Calculations on the reaction MnO(OH)2(g) → MnO(OH)(g) + OH(g) with B2GP-PLYP-D3(BJ)//ωB97X-D3(BJ) (remark: not checked against measurements; spin-contaminated) yield a dissociation energy at 0 K of 2.65 eV. With B2GP-PLYP-D3(BJ)//ωB97X-D3(BJ), we obtain for the RuOF + F channel of gas-phase RuOF2 dissociation (remark: not checked against measurements; a ground state's spin is unsure; spin-contaminated) a dissociation energy at 0 K of 4.28 eV. Calculations on the CF3CH + H channel of gas-phase CF3CH2 dissociation (parent molecule: 2,2,2-trifluoroethyl radical) with B2GP-PLYP-D3(BJ)//ωB97X-D3(BJ) (remark: not checked against measurements) yield a dissociation energy at 0 K of 4.75 eV. With CCSD(T)//ωB97X-D3(BJ), we obtain for the RhF + F channel of gas-phase RhF2 dissociation (remark: not checked against measurements) a dissociation energy at 0 K of 4.48 eV. With B2GP-PLYP-D3(BJ)//ωB97X-D3(BJ), we obtain for the gas-phase dissociation 1-C4H8 → CH2CHCH2CH2 + H (parent molecule: 1-butene) (remark: not checked against measurements) a dissociation energy at 0 K of 4.20 eV. With CCSD(T)//ωB97X-D3(BJ), we obtain for the CrO(OH)2 + O channel of gas-phase CrO2(OH)2 dissociation (remark: not checked against measurements; some of this molecule's thresholds have a large triples correction) a dissociation energy at 0 K of 4.85 eV. With B2GP-PLYP-D3(BJ)//ωB97X-D3(BJ), we obtain for the gas-phase dissociation LaMe2(OH) → LaMe(OH) + CH3 (remark: not checked against measurements) a dissociation energy at 0 K of 2.53 eV. Calculations on the gas-phase dissociation nOctSH → CH3CH2CH2CH2CH2CH2CH2CH2S + H (parent molecule: 1-octanethiol) with CCSD(T)//ωB97X-D3(BJ) (remark: not checked against measurements) yield a dissociation energy at 0 K of 3.66 eV. Calculations on the gas-phase dissociation ZrCl(NH2)2 → ZrCl(NH2) + NH2 with PBE0-D3(BJ)//ωB97X-D3(BJ) (remark: not checked against measurements; a ground state's spin is unsure) yield a dissociation energy at 0 K of 4.46 eV. Calculations on the SeBr2 + Br channel of gas-phase SeBr3 dissociation with r²SCAN-D4//ωB97X-D3(BJ) (remark: not checked against measurements) yield a dissociation energy at 0 K of 1.13 eV. Calculations on the reaction Ru(C2H4)(CO)2(g) → Ru(C2H4)(CO)(g) + CO(g) with PBE0-D3(BJ)//ωB97X-D3(BJ) (remark: not checked against measurements; a ground state's spin is unsure) yield a dissociation energy at 0 K of 2.03 eV. Calculations on the AsFBr + F channel of gas-phase AsF2Br dissociation with CCSD(T)//ωB97X-D3(BJ) (remark: not checked against measurements) yield a dissociation energy at 0 K of 4.73 eV.